Calculated properties

DFT-r2SCAN gives vacancy-mediated migration of Hf in cubic OsAl (Pm-3m, no. 221) (substitutional on the Al site, paired with V_Al) (remark: this method missed its lab check) an activation energy of diffusion at a fixed vacancy concentration of 4.32 eV.

G0W0@ωB97X-D3(BJ)//ωB97X-D3(BJ) predicts that gaseous SiCpMe3 (name: (cyclopentadienyl)trimethylsilane) has a binding energy of occupied level 7 (counted from the highest, with levels of like energy grouped) of 13.8 eV, a binding energy of occupied level 8 (counted from the highest, with levels of like energy grouped) of 13.9 eV, a binding energy of occupied level 9 (counted from the highest, with levels of like energy grouped) of 14.3 eV, a binding energy of occupied level 10 (counted from the highest, with levels of like energy grouped) of 14.6 eV, a binding energy of occupied level 11 (counted from the highest, with levels of like energy grouped) of 15.6 eV and a binding energy of occupied level 12 (counted from the highest, with levels of like energy grouped) of 17.1 eV.

transition-state theory on HSE06-D3(BJ)//r²SCAN+rVV10 with a ωB97M-V cluster correction predicts that the etch step (*Ge)3GeH + N2O(g) → (*Ge)2GeH-O-*Ge + N2(g) (N2O inserting O into the Ge-Ge back bond) on H-terminated Ge(111) (one H per surface Ge atom) (cell area 1.25 nm²) (remark: r2SCAN+rVV10 missed its lab check on barriers; a lower path may exist) has a log10 of the rate of crossing the barrier in s⁻¹ (from the gas at 1 Torr, per free site, 25 °C) of -36.0, a log10 of the rate of crossing the barrier in s⁻¹ (from the gas at 1 Torr, per free site, 250 °C) of -18.9, a log10 of the rate of crossing the barrier in s⁻¹ (from the gas at 1 Torr, per free site, 600 °C) of -9.7, a log10 of the rate constant of crossing the barrier in s⁻¹ (from the adsorbed state, 25 °C) of -28.9 and a log10 of the rate constant of crossing the barrier in s⁻¹ (from the adsorbed state, 250 °C) of -11.1.

DD-PBE0 on HSE06 geometries gives the point defect La_Zr in zircon-type ZrSiO4 (charge 0, spin 1/2, about C1 symmetry, nucleus: Si with 4 O at 1.59 to 1.65 Å, 1.65 Å from the atom with the most spin) (remark: the defect's images may have set the spin's place; the isotropic part lacks core polarization) an isotropic ²⁹Si hyperfine coupling a of 25.0 MHz and an axial ²⁹Si hyperfine coupling b (A∥ = a + 2b) of -0.94 MHz.